CuScSSe (110) in C2/m, no. 12, t_film = 10.7 Å | HSE06 hybrid DFT | ionization potential (IP): 6.00 eV